{"compound": "HfMoSe4", "space_group": "P-3m1", "method": "PBEsol+DMFT", "calculated Eg [eV]": 0.0}